DFT-r2SCAN run on orthorhombic Ba₂Rh₃Ir₂B₄ (Fmmm, #69) finished: ρ × λ (worst axis) = 24.0 ×10⁻¹⁶ Ω m²
DFT-r2SCAN run on orthorhombic CaPdPt (Imma, #74) finished: ρ × λ (worst axis) = 16.1 ×10⁻¹⁶ Ω m²
DFT-r2SCAN run on monoclinic Y₂ScHfAs₄ (P2/m, #10) finished: ρ × λ (worst axis) = 25.0 ×10⁻¹⁶ Ω m²
DFT-r2SCAN run on tetragonal ErCo₂Si₂ (I4/mmm, #139) finished: ρ × λ (worst axis) = 18.5 ×10⁻¹⁶ Ω m²
DFT-r2SCAN run on Th2Co17 (R-3m) finished: ρ × λ (worst axis) = 18.1 ×10⁻¹⁶ Ω m², spin polarization of the current = 74 %
DFT-r2SCAN run on tetragonal ZrMo₃ (P4/mmm, #123) finished: ρ × λ (worst axis) = 7.96 ×10⁻¹⁶ Ω m²
DFT-r2SCAN run on tetragonal MgRhGe₄ (I4/mcm, #140) finished: ρ × λ (worst axis) = 27.7 ×10⁻¹⁶ Ω m²
DFT-r2SCAN run on tetragonal LaPt₄Sn₂ (I4/mcm, #140) finished: ρ × λ (worst axis) = 25.7 ×10⁻¹⁶ Ω m²